First-principles data

[r2SCAN with a full core hole] amorphous InZnO_x (In/Zn = 1/5), O atom (of a hydroxyl; neighbours Zn at 1.94 Å (which has 4 O), Zn at 2.03 Å (4 O), Zn at 2.26 Å (4 O); H at 0.983 Å; 0.98 Å from the defect) at interstitial H (charge +1; as a hydroxyl; nearest metals Zn at 2.2 Å, Zn at 2.4 Å, Zn at 2.4 Å, Zn at 2.7 Å and In at 2.7 Å) (remark: such values missed their lab check; a learned potential made the glass; includes a lasting rearrangement of the glass): shift of the onset of the O K-edge absorption (relative to the same atom without the defect) = 1.46 eV, shift of the centroid of the O K-edge absorption (relative to the same atom without the defect) = 0.85 eV
[r2SCAN with a full core hole] amorphous In-Zn oxide (In:Zn = 1:2), O atom (of a hydroxyl; neighbours Zn at 2.04 Å (which has 4 O), In at 2.17 Å (6 O), In at 2.24 Å (5 O); H at 0.979 Å; 0.98 Å from the defect) at interstitial H (charge +1; as a hydroxyl; nearest metals Zn at 2.5 Å, In at 2.5 Å, In at 2.7 Å, In at 2.7 Å and In at 2.8 Å) (remark: such values missed their lab check; a learned potential made the glass): shift of the onset of the O K-edge absorption (relative to the same atom without the defect) = 2.10 eV, shift of the centroid of the O K-edge absorption (relative to the same atom without the defect) = 1.06 eV
[r2SCAN with half a core hole] a-In–Ga–Zn–O with cation ratio In:Ga:Zn = 1:3:2, O atom (neighbours Zn at 1.89 Å (which has 3 O), Zn at 1.96 Å (4 O), Zn at 2.00 Å (4 O), Zn at 2.10 Å (4 O); 2.46 Å from the defect) at an O vacancy (charge +2; the missing O was bonded to 1 In, 1 Ga and 2 Zn; nearest metals Ga at 1.9 Å, Zn at 2.3 Å, Zn at 2.3 Å, In at 2.8 Å and Zn at 3.4 Å) (remark: such values missed their lab check; a learned potential made the glass): shift of the onset of the O K-edge absorption (relative to the same atom without the defect) = -0.10 eV, shift of the centroid of the O K-edge absorption (relative to the same atom without the defect) = -0.48 eV
[LAK with a full core hole on r2SCAN geometries] amorphous GaZnO_x (Ga/Zn = 5/1), O atom (of a hydroxyl; neighbours Ga at 1.91 Å (which has 4 O), Ga at 1.94 Å (5 O); H at 0.970 Å; 0.97 Å from the defect) at interstitial H (charge +1; as a hydroxyl; nearest metals Ga at 2.4 Å, Ga at 2.5 Å, Ga at 2.9 Å, Ga at 3.0 Å and Ga at 3.0 Å) (remark: such values missed their lab check; a learned potential made the glass): shift of the onset of the O K-edge absorption (relative to the same atom without the defect) = 1.74 eV, shift of the centroid of the O K-edge absorption (relative to the same atom without the defect) = 1.08 eV
[LAK with a full core hole on r2SCAN geometries] a-InGaZnO4 (low density, 5.24 g/cc), O atom (of a hydroxyl; neighbours Zn at 1.90 Å (which has 4 O), In at 2.14 Å (5 O); H at 0.972 Å; 0.97 Å from the defect) at interstitial H (charge +1; as a hydroxyl; nearest metals Zn at 2.5 Å, In at 2.7 Å, Zn at 3.0 Å, Zn at 3.1 Å and Ga at 3.4 Å) (remark: such values missed their lab check; a learned potential made the glass; includes a lasting rearrangement of the glass): shift of the onset of the O K-edge absorption (relative to the same atom without the defect) = 1.82 eV, shift of the centroid of the O K-edge absorption (relative to the same atom without the defect) = 0.67 eV
[LAK with a full core hole on r2SCAN geometries] amorphous GaZnO_x (Ga/Zn = 1/1), O atom (neighbours Ga at 1.87 Å (which has 5 O), Zn at 1.93 Å (4 O), Zn at 2.00 Å (3 O); 3.2 Å from the defect) at an O vacancy (charge 0; the missing O was bonded to 1 Ga and 3 Zn; nearest metals Zn at 1.6 Å, Zn at 1.6 Å, Zn at 1.9 Å, Ga at 2.2 Å and Ga at 3.2 Å) (remark: such values missed their lab check; a learned potential made the glass): shift of the onset of the O K-edge absorption (relative to the same atom without the defect) = -0.44 eV, shift of the centroid of the O K-edge absorption (relative to the same atom without the defect) = 0.14 eV
[LAK with a full core hole on r2SCAN geometries] amorphous GaZnO_x (Ga/Zn = 2/1), O atom (neighbours Ga at 1.86 Å (which has 4 O), Zn at 2.01 Å (4 O), Zn at 2.06 Å (4 O), Zn at 2.15 Å (4 O); 2.42 Å from the defect) at an O vacancy (charge +2; the missing O was bonded to 2 Ga and 1 Zn; nearest metals Zn at 1.9 Å, Ga at 2.5 Å, Ga at 2.8 Å, Ga at 2.8 Å and Ga at 3.2 Å) (remark: such values missed their lab check; a learned potential made the glass): shift of the onset of the O K-edge absorption (relative to the same atom without the defect) = 0.07 eV, shift of the centroid of the O K-edge absorption (relative to the same atom without the defect) = -0.55 eV
[r2SCAN with half a core hole] a-In–Ga–Zn–O with cation ratio In:Ga:Zn = 10:1:1, O atom (neighbours In at 2.05 Å (which has 6 O), In at 2.10 Å (5 O), In at 2.10 Å (5 O); 2.07 Å from the defect) at an O vacancy (charge +2; the missing O was bonded to 3 In; nearest metals In at 1.8 Å, In at 2.4 Å, In at 2.5 Å, In at 3.2 Å and In at 3.3 Å) (remark: such values missed their lab check; a learned potential made the glass): shift of the onset of the O K-edge absorption (relative to the same atom without the defect) = -0.23 eV, shift of the centroid of the O K-edge absorption (relative to the same atom without the defect) = 0.54 eV
[r2SCAN with half a core hole] amorphous InZnO_x (In/Zn = 1/1), O atom (of a hydroxyl; neighbours Zn at 2.18 Å (which has 5 O), In at 2.24 Å (5 O), In at 2.25 Å (5 O); H at 0.986 Å; 0.99 Å from the defect) at interstitial H (charge +1; as a hydroxyl; nearest metals Zn at 2.3 Å, Zn at 2.3 Å, Zn at 2.6 Å, In at 2.6 Å and In at 2.8 Å) (remark: such values missed their lab check; a learned potential made the glass): shift of the onset of the O K-edge absorption (relative to the same atom without the defect) = 1.76 eV, shift of the centroid of the O K-edge absorption (relative to the same atom without the defect) = 1.48 eV
[r2SCAN with half a core hole] amorphous InGaO_x (In/Ga = 2/1), O atom (neighbours Ga at 1.87 Å (which has 4 O), Ga at 1.88 Å (4 O), In at 2.15 Å (5 O); 1.97 Å from the defect) at an O vacancy (charge 0; the missing O was bonded to 3 In and 1 Ga; nearest metals In at 1.7 Å, In at 2.0 Å, Ga at 2.2 Å, In at 2.7 Å and Ga at 3.3 Å) (remark: such values missed their lab check; a learned potential made the glass; includes a lasting rearrangement of the glass): shift of the onset of the O K-edge absorption (relative to the same atom without the defect) = 0.36 eV, shift of the centroid of the O K-edge absorption (relative to the same atom without the defect) = -0.05 eV
[r2SCAN with half a core hole] amorphous InZnO_x (In/Zn = 1/3), O atom (neighbours Zn at 1.85 Å (which has 3 O), Zn at 1.89 Å (4 O), Zn at 1.89 Å (4 O); 3.74 Å from the defect) at an O vacancy (charge 0; the missing O was bonded to 1 In and 3 Zn; nearest metals Zn at 1.8 Å, Zn at 1.9 Å, In at 2.2 Å, Zn at 2.8 Å and Zn at 3.4 Å) (remark: such values missed their lab check; a learned potential made the glass): shift of the onset of the O K-edge absorption (relative to the same atom without the defect) = -0.20 eV, shift of the centroid of the O K-edge absorption (relative to the same atom without the defect) = 0.01 eV
[LAK with a full core hole on r2SCAN geometries] a-In–Ga–Zn–O with cation ratio In:Ga:Zn = 1:1:2, O atom (neighbours Ga at 1.94 Å (which has 4 O), Zn at 2.00 Å (4 O), Zn at 2.02 Å (3 O), Zn at 2.04 Å (4 O); 2.5 Å from the defect) at an O vacancy (charge 0; the missing O was bonded to 2 In and 2 Zn; nearest metals Zn at 1.6 Å, In at 1.9 Å, In at 2.4 Å, Zn at 2.6 Å and Ga at 3.3 Å) (remark: such values missed their lab check; a learned potential made the glass): shift of the onset of the O K-edge absorption (relative to the same atom without the defect) = -0.21 eV, shift of the centroid of the O K-edge absorption (relative to the same atom without the defect) = -0.15 eV
[r2SCAN with half a core hole] amorphous In-Ga oxide (In:Ga = 1:5), O atom (of a hydroxyl; neighbours Ga at 1.88 Å (which has 5 O), Ga at 1.88 Å (4 O); H at 0.971 Å; 0.97 Å from the defect) at interstitial H (charge +1; as a hydroxyl; nearest metals Ga at 2.4 Å, Ga at 2.5 Å, Ga at 2.7 Å, Ga at 2.7 Å and In at 3.5 Å) (remark: such values missed their lab check; a learned potential made the glass; includes a lasting rearrangement of the glass): shift of the onset of the O K-edge absorption (relative to the same atom without the defect) = 3.29 eV, shift of the centroid of the O K-edge absorption (relative to the same atom without the defect) = 1.66 eV
[LAK with a full core hole on r2SCAN geometries] amorphous GaZnO_x (Ga/Zn = 1/5), O atom (of a hydroxyl; neighbours Zn at 2.01 Å (which has 4 O), Zn at 2.09 Å (4 O), Zn at 2.18 Å (4 O); H at 0.969 Å; 0.97 Å from the defect) at interstitial H (charge +1; as a hydroxyl; nearest metals Zn at 2.6 Å, Zn at 2.7 Å, Zn at 2.8 Å, Zn at 3.0 Å and Zn at 3.0 Å) (remark: such values missed their lab check; a learned potential made the glass; includes a lasting rearrangement of the glass): shift of the onset of the O K-edge absorption (relative to the same atom without the defect) = 1.80 eV, shift of the centroid of the O K-edge absorption (relative to the same atom without the defect) = 0.71 eV
[r2SCAN with half a core hole] amorphous InZnO_x (In/Zn = 2/1), O atom (neighbours In at 2.05 Å (which has 4 O), In at 2.16 Å (6 O), In at 2.38 Å (6 O), In at 2.41 Å (6 O); 1.82 Å from the defect) at an O vacancy (charge +2; the missing O was bonded to 3 In; nearest metals In at 2.2 Å, In at 2.4 Å, In at 2.6 Å, In at 3.2 Å and Zn at 3.3 Å) (remark: such values missed their lab check; a learned potential made the glass): shift of the onset of the O K-edge absorption (relative to the same atom without the defect) = -0.91 eV, shift of the centroid of the O K-edge absorption (relative to the same atom without the defect) = -0.28 eV
[LAK with a full core hole on r2SCAN geometries] amorphous InGaO_x (In/Ga = 3/1), O atom (neighbours Ga at 1.98 Å (which has 4 O), In at 2.15 Å (5 O), In at 2.22 Å (5 O), In at 2.27 Å (5 O); 2.7 Å from the defect) at an O vacancy (charge 0; the missing O was bonded to 4 In; nearest metals In at 1.5 Å, In at 2.2 Å, In at 2.2 Å, In at 2.5 Å and In at 3.7 Å) (remark: such values missed their lab check; a learned potential made the glass): shift of the onset of the O K-edge absorption (relative to the same atom without the defect) = -0.67 eV, shift of the centroid of the O K-edge absorption (relative to the same atom without the defect) = -0.04 eV
[LAK with a full core hole on r2SCAN geometries] amorphous In-Ga-Zn oxide (In:Ga:Zn = 2:1:3), O atom (of a hydroxyl; neighbours Ga at 2.00 Å (which has 5 O), Zn at 2.04 Å (4 O), In at 2.35 Å (6 O); H at 0.974 Å; 0.97 Å from the defect) at interstitial H (charge +1; as a hydroxyl; nearest metals Ga at 2.4 Å, In at 2.5 Å, Zn at 2.6 Å, Zn at 2.7 Å and In at 3.2 Å) (remark: such values missed their lab check; a learned potential made the glass; includes a lasting rearrangement of the glass): shift of the onset of the O K-edge absorption (relative to the same atom without the defect) = 1.50 eV, shift of the centroid of the O K-edge absorption (relative to the same atom without the defect) = 0.97 eV
[r2SCAN with half a core hole] amorphous In-Ga-Zn oxide (In:Ga:Zn = 1:4:1), O atom (neighbours Ga at 1.83 Å (which has 4 O), Ga at 1.99 Å (5 O), Zn at 2.09 Å (4 O); 3.23 Å from the defect) at an O vacancy (charge 0; the missing O was bonded to 2 Ga and 1 Zn; nearest metals Zn at 1.3 Å, Ga at 1.5 Å, Ga at 2.9 Å, Ga at 3.2 Å and Ga at 3.3 Å) (remark: such values missed their lab check; a learned potential made the glass): shift of the onset of the O K-edge absorption (relative to the same atom without the defect) = -0.23 eV, shift of the centroid of the O K-edge absorption (relative to the same atom without the defect) = 0.00 eV